First-principles data

r2SCAN+rVV10 run on Fe2AuAs in Pnma (remark: the magnetic order is undecided) finished: magnetization M = 1.28 Bohr magnetons per atom
r2SCAN+rVV10 run on ScAlNb2Te6 in P-3m1 (remark: the magnetic order is undecided) finished: magnetization M = 0.04 Bohr magnetons per atom
DFT-r2SCAN run on La2MoO6 in Ccce finished: magnetization M = 0.00 Bohr magnetons per atom
DFT-r2SCAN run on Hf3W2Tc4Zn in P4/mmm finished: magnetization M = 0.00 Bohr magnetons per atom